rev-vdW-DF2 run on the reaction Ir(CH2CHCHCH)(Cp)* → Ir(Cp)* + CH2CHCHCH* on Ir(100) (remark: this method missed its lab check) finished: activation energy from the adsorbed reactant = 0.38 eV
HSE06 run on wurtzite AlN, vacancy–Zn defect pair (v_{N}–Zn_{Al}), charge -1, spin 1/2, about Cs symmetry, nucleus: Al with 3 N at 1.88 to 1.91 Å, with the most spin (remark: the isotropic part lacks core polarization) finished: smallest-magnitude principal value of the ²⁷Al hyperfine tensor = 278 MHz, ²⁷Al principal hyperfine constant Aii (middle in magnitude) = 280 MHz, aluminum-27 A-tensor principal value with the largest magnitude = 336 MHz
DD-r²SCAN run on ZB GaAs, vacancy–Be defect pair (v_{As}–Be_{Ga}), m = 1 μB (q = +1) and 0 μB (q = 0), metastable geometry for q = +1 and 0 (remark: one charge is never the lowest (negative U); one vibration describes it poorly; such barriers missed their lab check, and real ones can be far lower) finished: classical hole capture barrier at charge 0 from the configuration coordinate diagram = 0.16 eV
rev-vdW-DF2 run on outward diffusion of N at the Al-terminated Al3Ta(110) surface, the most weakly bound atom of an adsorbed layer of 4.3 N atoms/nm² (3 per cell), with the others left on the surface, from its most stable site 2.15 to 5 Å deep to that up to 2.15 Å deep (remark: not checked against measurements) finished: overall activation energy (no ZPE) = 0.65 eV, ZPE(TS) − ZPE(IS) = -0.01 eV, pre-exponential factor k0 of the rate coefficient at 300 °C = 5.9e+12 s⁻¹
r²SCAN run on tetragonal Ti2CN (space group No. 141), interstitial Be diffusion, ordered alloy finished: Bader charge of Be in the lowest-energy configuration = 1.61 e, magnetic moment of Be in the lowest-energy state = 0 μB, ground-state relaxation volume = 8.8 Å3, d_min(Be-N) in the lowest-energy configuration = 1.70 angstrom, d_min(Be-C) in the lowest-energy configuration = 1.83 angstrom, d_min(Be-Ti) in the lowest-energy configuration = 2.10 angstrom
RPBE at r²SCAN's lattice run on zinc-blende InP (space group F-43m), O on P's site next to O on P's site, charge 0, C2v symmetry finished: average O–In bond length (3 bonds) for the second of the defect's two O atoms (64-site supercell, single k-point) = 2.253 angstrom, ⟨d(O–In)⟩ over 3 In neighbors of one of the two O in the defect (64-site cell, single k-point) = 2.236 angstrom
r²SCAN+rVV10 on r²SCAN geometries run on initially bare Al(110), then modified (added O: 13.3 per nm²), recoil ejection of O from the surface, kick along the outward normal to the O atom, which has 2 O-Al bonds to the surface and is outermost, 0.90 nm² cell at 0 K (remark: the same calculation in r2SCAN missed its lab check on differences between elements' cohesive energies) finished: ΔE for removal of neutral O to infinity (all atoms frozen) = 9.03 eV
r²SCAN+rVV10 on rescaled rev-vdW-DF2 geometries run on subsurface S_i below the stepped Ru(10-15) surface, most stable subsurface site within 2.15 Å of the surface, 1.0 S per nm² (remark: the same calculation in rev-vdW-DF2 missed its lab check on pure metals; a host atom moved far off its site; metastable, as a structure with a displaced host atom lies lower) finished: E_abs (S reference: H2S(g) − H2(g), exothermic if < 0) = 1.21 eV, energy difference ΔE with respect to S at the surface adsorption site = 4.21 eV
rev-vdW-DF2//r²SCAN+rVV10 run on hydroxylated anatase TiO2(001) with 4.7 terminal OH/nm², reaction O-H* + O-TiF3* → (O)2TiF2* + HF (later ligand exchange; following O-H* + TiF4 → O-TiF3* + HF; the grafted Ti is bonded to one O and one OH of the surface), 1.28 nm² supercell (remark: r2SCAN+rVV10 missed its lab check on barriers) finished: forward reaction barrier, Ea,fwd = 0.62 eV, activation energy of the reverse reaction starting from the adsorbed products = 0.16 eV, overall reaction barrier, maximum energy rise from any state to a subsequent state, including product desorption = 0.75 eV
transition-state theory on HSE06//r²SCAN+rVV10 with r²SCAN+rVV10's prefactor run on isolated In adatom on Cl-terminated Si(100)-(2×1) (one Cl per dimer atom) (remark: the same calculation in r2SCAN+rVV10 missed its lab check on barriers; may depend on the cell and k-mesh) finished: hopping rate per path in the easiest direction at 25 °C = 1.7e+07 s⁻¹, hopping rate per path in the easiest direction at 100 °C = 1.5e+08 s⁻¹, hopping rate per path in the easiest direction at 250 °C = 1.8e+09 s⁻¹, hopping rate per path in the easiest direction at 400 °C = 7.1e+09 s⁻¹
RPBE//rev-vdW-DF2 run on MoOCl4* + H* → MoOCl3* + HCl* on Mo(321) (10.8 H/nm² precoverage), supercell area of 1.11 nm² (remark: it may split as it lands; close to its periodic image, so may depend on the cell's size; the path's real top is probably higher; only an estimate, as no saddle converged; further bonds break past the saddle) finished: Ea relative to separately adsorbed reactants = 0.95 eV
PBE0-D3(BJ)/SMD//B3LYP-D4 run on oxidative attack of H2O2 on the In–As bond of the In(OH)2(H2O)–AsH2 cluster model of InAs in water, no extra waters treated explicitly, 1 molar etchant, oxidation in multiple steps (remark: this method missed its lab check; the change with temperature is unreliable; B3LYP-D4 and ωB97M-V disagree, so the saddle may be misplaced; the metal has fewer neighbors than in many solids, so may react far more easily than its film; the metal may hold too few waters; ωB97M-V's barriers on metals are below measured ones) finished: base-10 logarithm of the per-bond Eyring rate in s⁻¹ at 80 °C and an etchant concentration of 1 mol L⁻¹ = -2.7
r²SCAN run on B-Nb2O5 (space group No. 15), Se at the O position (Se_{O}), 8f Wyckoff site, 2 Nb neighbours, mean distance 1.94 Å finished: Bader charge on Se for defect charge state q = +6 = 2.15 e, Bader charge on Se for defect charge state q = +5 = 1.63 e, Bader charge on Se for defect charge state q = +4 = 1.25 e, Bader charge on Se for defect charge state q = +2 = 0.21 e, Bader charge on Se for defect charge state q = 0 = -0.57 e
HSE06 on r²SCAN geometries run on amorphous oxide with a metal composition of In:Ga:Zn = 3:1:1, O atom (bonded to 3 In and 1 Zn; 3.28 Å from the defect) at interstitial H (charge -1; as H on metal; nearest metals Zn at 1.6 Å, In at 1.9 Å, In at 2.3 Å, Zn at 3.0 Å and Zn at 3.5 Å) (remark: such values missed their lab check; a learned potential made the glass; usually not the lowest form at this charge) finished: NQCC C_Q for ¹⁷O = 2.72 MHz
r²SCAN on HSE06 geometries run on zinc-blende SiGe (space group F-43m), Ni on Si's site, an ordered alloy, charge -1, spin 1/2, about Cs symmetry, nucleus: Si with 4 Ge at 2.40 to 2.42 Å, 3.74 Å from the atom with the most spin, mean of 2 alike (remark: not the lowest state that a search found; not HSE06's ground state; the isotropic part lacks core polarization) finished: A_iso(²⁹Si) = -20.1 MHz, b(²⁹Si) (A∥ = a + 2b) = -2.24 MHz
GGA-PBEsol run on amorphous SiO2 with 4.1 OH per nm², band of the torsion of OH bonded to Si (one mode per cell) at the reacting site before the step O-H* + Si(nPr)(OMe)3 → O-Si(OMe)3* + C3H8, 1.5 nm² cell (remark: not checked against measurements; one small patch, and a learned potential made the glass; less sure, as it couples to atoms that were held; rough, from few k-points) finished: infrared band strength per cell, summed over the two in-plane axes = 6.9 km/mol
LAK with a full core hole on r²SCAN geometries run on amorphous oxide with a metal composition of In:Ga:Zn = 2:1:1, O atom (neighbours In at 2.04 Å (which has 4 O), In at 2.12 Å (5 O), In at 2.21 Å (6 O), In at 2.35 Å (6 O)), quenched structure 6, no defects, broadening of 1 eV, energy axis shifted so the ZnO peak matches experiment (remark: not checked against measurements; a learned potential made the glass) finished: σ_peak (O K-edge absorption, 1st of 2 peaks) = 0.82 Mb, peak absorption cross section at the oxygen K edge (2nd peak out of 2) = 0.94 Mb
optB88-vdW//rev-vdW-DF2 run on the reaction Ru(chd)(CO)2* → Ru(CO)2* + chd* on Al/Ru-terminated RuAl(110), chd: 1,3-cyclohexadiene (remark: the same calculation in rev-vdW-DF2 missed its lab check; DFT didn't follow the whole path) finished: activation energy from the adsorbed reactant = 1.16 eV
LAK on r²SCAN geometries run on amorphous In-Ga-O with In:Ga = 1:5, O atom (bonded to 3 Ga; to 4 Ga without the defect; 3.79 Å from the defect) at an O vacancy holding one H (charge +1; as H on metal; the missing O was bonded to 3 Ga; nearest metals Ga at 1.8 Å, Ga at 2.0 Å, Ga at 2.1 Å, Ga at 3.1 Å and Ga at 3.6 Å) (remark: such values missed their lab check; a learned potential made the glass) finished: NQCC C_Q for ¹⁷O = 4.90 MHz
LAK on r²SCAN geometries run on amorphous oxide with a metal composition of In:Ga:Zn = 2:1:3, O atom (neighbours Ga at 1.80 Å (which has 4 O), In at 2.05 Å (5 O), Zn at 2.08 Å (5 O); 2.51 Å from the defect) at an O vacancy holding two H (charge 0; as two H on metals; the missing O was bonded to 1 Ga and 3 Zn; nearest metals Zn at 1.9 Å, Zn at 2.0 Å, Zn at 2.5 Å, Ga at 3.2 Å and Zn at 3.3 Å) (remark: such values missed their lab check; a learned potential made the glass) finished: NQCC C_Q for ¹⁷O = 3.94 MHz, EFG asymmetry parameter η = 0.76
HSE06 run on alpha-Al2O3 (space group R-3c), Ge on Al's site next to Mg on Al's site, charge -1, spin 1/2, about C3 symmetry, nucleus: Ge with 6 O at 2.02 to 2.04 Å, part of the defect and with the most spin (remark: this charge is never the stable one; the isotropic part lacks core polarization) finished: germanium-73 hyperfine tensor eigenvalue closest to zero = -1589 MHz, ⁷³Ge principal hyperfine coupling constant of intermediate magnitude = -1589 MHz, germanium-73 hyperfine interaction along the principal axis of strongest coupling = -1596 MHz
PBEsol on HSE06 geometries run on hexagonal La2O3 (space group P-3m1), Zr on La's site next to a vacancy of O, charge -2, spin 3/2, on the O site with 4 La at a mean 2.39 Å, about C3v symmetry, nucleus: O with 5 La at 2.44 to 2.80 Å, 5.24 Å from the atom with the most spin, mean of 3 alike finished: a_iso(¹⁷O) = 0.51 MHz, A_dip(¹⁷O) (A∥ = A_iso + 2A_dip) = 0.08 MHz, ¹⁷O quadrupole coupling constant = 0.72 MHz, ∫(ρ↑ − ρ↓) dV over the atom's Voronoi cell = -0.001 electrons
r²SCAN+rVV10 run on oxygen vacancy close to the interface between SiO2 and the polar faces of 4H-SiC (model 4), 3.3 Å into the amorphous SiO2 from interface 1, the Si face, (0001), of 4H-SiC against SiO2, total charge 0, reaction: Si-Si + a free H atom → Si• + H-Si, or a bridge of H (remark: one path at one site in one model; may include a change elsewhere in the stack; not checked against measurements) finished: initial-state energy referenced to the neutral site and a free hydrogen atom = -0.16 eV, relative energy of the final state, neutral site plus free H atom as reference = -2.32 eV
r²SCAN with HSE06 band edges run on Al7BN8 (space group Cm), Fe on Al's site, an ordered alloy, on the 4b site with 4 N neighbours at a mean 1.90 Å (remark: such peaks were too low in GaN; this method missed its lab check on levels) finished: luminescence peak if a centre of charge -1 captures a hole radiatively = 2.63 eV
r²SCAN+rVV10 with HSE06 band edges run on wurtzite CdSe (space group No. 186), Li interstitial (Li_{i}), μi = μi(pure element) for every species (remark: a lower state may be missing; not checked against measurements) finished: midgap formation energy = -1.54 eV, equilibrium charge state for a mid-gap Fermi level = 1 e
rev-vdW-DF2 run on bilayer of BiTeBr (Br-Bi-Te from the bottom) on BiTeBr (Te-Bi-Br from the bottom) in AbC BcA stacking, stacking order: bottom → top, anions: uppercase (remark: not checked against measurements) finished: theoretical electronic band gap = 1.5 eV
r²SCAN run on amorphous In-Zn oxide (In:Zn = 5:1), O atom (bonded to 3 In and 1 Zn; 3.09 Å from the defect) at interstitial H (charge -1; as a hydroxyl; nearest metals Zn at 2.5 Å, In at 2.7 Å, In at 2.9 Å, In at 2.9 Å and In at 3.1 Å) (remark: not checked against measurements; a learned potential made the glass; it may ionize in a larger cell; metals trap two of the electrons, and in HSE06 such forms are almost never as stable as charge +1; includes a lasting rearrangement of the glass; without the cell's charged background, about 0.2 eV higher per unit of positive charge; with the core hole its sign may differ) finished: O 1s binding energy shift in the initial-state approximation, relative to the O mean in the pristine film = 0.06 eV, defect-induced initial-state shift in the O 1s binding energy of the same atom = -0.03 eV
r²SCAN+rVV10//rev-vdW-DF2 run on reaction Al(CH3CH(CH2)CH3)2(dmap)* → Al(CH3CH(CH2)CH3)(dmap)* + CH3CH(CH2)CH3* on Al/Cu-terminated η2-CuAl(001) (axes b < c < a), dmap: 1-dimethylamino-2-propoxide (remark: this method puts whole depositions too far uphill) finished: energy of reaction with all species adsorbed separately = -0.15 eV
HSE06 run on an O vacancy with added F near the interface of orthorhombic Hf0.5Zr0.5O2(100) on amorphous SiO2, 1.8 Å into the orthorhombic Hf0.5Zr0.5O2 from interface 1 (remark: one site in one model; the defect moves or rebonds away from this site; not checked against measurements) finished: passivation energy E_pass (F2-molecule reference, negative = exothermic) at midgap Fermi level of orthorhombic Hf0.5Zr0.5O2 = -3.00 eV, passivation reaction energy (negative if exothermic) from HF, releasing 1/2 H2 (Fermi level at mid-gap of orthorhombic Hf0.5Zr0.5O2) = -0.09 eV
HSE06 run on tetragonal rutile SnO2, Zn–N defect pair (Zn_{Sn}–N_{O}), charge 0, spin 1/2, about C1 symmetry, nucleus: O with 1 N at 1.34 Å, 1 Zn at 2.15 Å and 1 Sn at 2.27 Å, part of the defect, 1.34 Å from the atom with the most spin (remark: the sign means little, as η is near 1) finished: ¹⁷O quadrupole coupling constant = -12.0 MHz, EFG asymmetry parameter η = 0.97
r²SCAN ΔSCF on r²SCAN+rVV10 geometries run on fluorinated m-HfO2(-111) slab with 18.3 F atoms per nm² of surface, surface Hf atom (bonded to 6 F, and to N of the adsorbate; 0.2 Å below the adsorbate-free surface's top heavy atom) beside intact adsorbed HfCp(NMe2)3, adsorbed at an areal density of 0.76/nm² (remark: its lab check passed, but had no case like this; the surface is metastable, as it has a lower form; a bond of the surface opens; less sure for a transition metal in a compound) finished: initial-state component of the Hf 4f7/2 binding energy shift with respect to the substrate line = 1.04 eV
HSE06 run on wurtzite BeO (space group P63mc), interstitial Au (remark: a lower state may be missing; the carriers may be the host's own; a further charge may be stable; this method missed its lab check) finished: minimum stable charge q_min = -1 e